Computed values

PET-MAD-S 1.6 (machine-learned potential) run on MgCd₃SeSTe₂ [#6] finished: arithmetic mean of the Voigt and Reuss shear moduli = 14.47 GPa, Young's modulus E in the Hill approximation = 39.11 GPa, ω_max(Γ) of the simulation cell = 303.4 cm^-1, mixing energy relative to MgCd₃Se₂Te₂ and MgCd₃S₂Te₂ in the Amm2 structure = 1.930 meV/atom, ν (Hill average) = 0.352, polycrystalline longitudinal sound velocity = 3.568 km s⁻¹
HSE06 run on NbS [#187] (remark: doubtful: it includes the strain energy of another functional's geometry) finished: E_f = -1.05 eV/atom
r2SCAN run on Cu₃SbSe₄ [#121] finished: D(E) averaged from about 0.2 eV below to about 0.2 eV above EF = 0.258 states/eV per atom
LAK run on TaNb₃As₂P₂ [#8] finished: theoretical energy gap = 0.00 eV